Computed values

formula & symmetry & case & functional & remark & result \\
\hline
diamond cubic Si & - & $\mathrm{Sc_{Si}}$ defect, spin state with total moment 0 μB for defect charge +1 and 1 μB for defect charge 0, metastable form of the defect at charge 0 & HISS & it has rearranged away from the named sites; such barriers missed their lab check, and real ones can be far lower & Marcus capture barrier (electron capture at charge +1) 1.91 eV; classical capture barrier from the configuration-coordinate curves (hole capture at charge 0) 0.58 eV; Marcus capture barrier (hole capture at charge 0) 0.42 eV \\
w-AlN & - & $\mathrm{V_{N}}$ defect, total magnetic moment 0 μB for q = +1 and 1 μB for q = 0 & DD-r²SCAN & such barriers missed their lab check, and real ones can be far lower & Marcus capture barrier (electron capture at charge +1) 0.21 eV \\
m-HfO$_2$ & - & $\mathrm{W_{Hf}}$ defect, spin state with total moment 2 μB for defect charge -2 and 1 μB for defect charge -3, metastable form of the defect at charge -3 & r2SCAN meta-GGA & one charge is never the lowest (negative U); the same atoms are lower as another defect; one charge would lose its carrier to a band; the carrier changes its orbital on the way; one vibration describes it poorly; from an extrapolated curve; such barriers missed their lab check, and real ones can be far lower & Marcus capture barrier (electron capture at charge -2) 0.36 eV \\
4H-SiC & - & $\mathrm{Ca_{Si}}$ defect, k configuration on the Si sublattice, M(q = +1) = 1 μ_B, M(q = 0) = 2 μ_B & HSE06 hybrid DFT & the spin is unsure; may be a broken-symmetry spin state; such barriers missed their lab check, and real ones can be far lower & Marcus capture barrier (hole capture at charge 0) 0.05 eV \\
alpha-Al2O3 & R-3c & Ir on Al's site, net spin 1 μB at charge -1 and 2 μB at charge -2 & HISS & one charge is never the lowest (negative U); the spin is unsure; from an extrapolated curve; such barriers missed their lab check, and real ones can be far lower & Marcus capture barrier (electron capture at charge -1) 0.01 eV \\
wurtzite GaN & - & $\mathrm{V_{Ga}}$-$\mathrm{B_{Ga}}$ pair, spin state with total moment 3 μB for defect charge 0 and 2 μB for defect charge -1, metastable form of the defect at charge -1 & r2SCAN meta-GGA & the spin is unsure; such barriers missed their lab check, and real ones can be far lower & Marcus capture barrier (electron capture at charge 0) 0.70 eV; classical capture barrier from the configuration-coordinate curves (hole capture at charge -1) 0.31 eV; Marcus capture barrier (hole capture at charge -1) 0.29 eV \\
zinc-blende SiGe & F-43m & interstitial Mn, an ordered alloy, net spin 5 μB at charge +2 and 4 μB at charge +1 & HISS & the carrier changes its orbital on the way; such barriers missed their lab check, and real ones can be far lower & Marcus capture barrier (electron capture at charge +2) 1.14 eV; classical capture barrier from the configuration-coordinate curves (hole capture at charge +1) 0.41 eV; Marcus capture barrier (hole capture at charge +1) 0.52 eV \\
HfZrO4 & Pc & Co on Hf's site, net spin 5 μB at charge 0 and 4 μB at charge -1 & DD-r²SCAN & the same atoms are lower as another defect; a real capture probably passes through an excited state; the host also self-traps holes; such barriers missed their lab check, and real ones can be far lower & Marcus capture barrier (hole capture at charge -1) 0.01 eV \\
diamond-cubic Ge & Fd-3m & N on Ge's site, net spin 1 μB at charge 0 and 0 μB at charge -1, in a metastable form at charge 0 & r2SCAN meta-GGA & other motions may carry the capture; from an extrapolated curve; such barriers missed their lab check, and real ones can be far lower & Marcus capture barrier (electron capture at charge 0) 0.00 eV \\
β-Ga$_2$O$_3$ & C2/m, monoclinic & $\mathrm{V_{Ga}}$ defect, gallium site having 4 oxygen neighbours, mean distance 1.84 Å, excess of spin-up over spin-down worth 1 μB at charge 0 and 2 μB at charge -1, charge 0 relaxed to a metastable form & HISS & one charge is never the lowest (negative U); may be a broken-symmetry spin state; other motions may carry the capture; such barriers missed their lab check, and real ones can be far lower & Marcus capture barrier (electron capture at charge 0) 0.81 eV \\
InGaZnO4 & P2/m & Sn on In's site next to a vacancy of O, with its cations ordered, on the In site with 6 O neighbours at a mean 2.19 Å and the O site with 3 In + 1 Zn neighbours at a mean 2.12 Å, net spin 1 μB at charge +2 and 0 μB at charge +1 & HSE06 hybrid DFT & one charge is never the lowest (negative U); the pair isn't bound at some charges; such barriers missed their lab check, and real ones can be far lower & Marcus capture barrier (electron capture at charge +2) 0.00 eV; classical capture barrier from the configuration-coordinate curves (hole capture at charge +1) 0.23 eV; Marcus capture barrier (hole capture at charge +1) 0.24 eV \\
quartz (SiO$_2$) & P3$_2$21, trigonal & $\mathrm{Bi_{Si}}$ defect, total magnetic moment 1 μB for q = 0 and 0 μB for q = -1 & DD-r²SCAN & one vibration describes it poorly; other motions may carry the capture; such barriers missed their lab check, and real ones can be far lower & Marcus capture barrier (hole capture at charge -1) 1.85 eV \\
monoclinic ZrO$_2$ & - & $\mathrm{S_{O}}$ defect, oxygen site having 3 zirconium neighbours, mean distance 2.09 Å, excess of spin-up over spin-down worth 0 μB at charge +6 and 1 μB at charge +5, charge +6 relaxed to a metastable form & r2SCAN meta-GGA & it has rearranged away from the named sites; one charge is never the lowest (negative U); an unsure charge correction; one vibration describes it poorly; the host also self-traps holes; from an extrapolated curve; such barriers missed their lab check, and real ones can be far lower & Marcus capture barrier (hole capture at charge +5) 0.15 eV \\
β-Si$_3$N$_4$ & - & $\mathrm{H_{i}}$-$\mathrm{C_{Si}}$ pair, spin state with total moment 1 μB for defect charge 0 and 0 μB for defect charge -1, metastable form of the defect at charge -1 & HISS & one charge is never the lowest (negative U); it has rearranged away from the named sites; other motions may carry the capture; such barriers missed their lab check, and real ones can be far lower & Marcus capture barrier (electron capture at charge 0) 0.04 eV \\
HfSiO4 & I41/amd & vacancy of Si, net spin 1 μB at charge -3 and 0 μB at charge -4, in a metastable form at charge -3 & DD-r²SCAN & one charge is never the lowest (negative U); an unsure charge correction; the carrier changes its orbital on the way; such barriers missed their lab check, and real ones can be far lower & Marcus capture barrier (hole capture at charge -4) 0.64 eV \\